First-principles data

Sr2ICl3 in Amm2 was studied in r2SCAN+rVV10 shifted to the HSE06 gap, where its n∞ equals 1.69, its high-frequency relative permittivity equals 2.87, its RI at 589 nm equals 1.72, its long-wavelength Δn equals 0.047, its optical birefringence at 589 nm equals 0.052 and its V-number equals 35.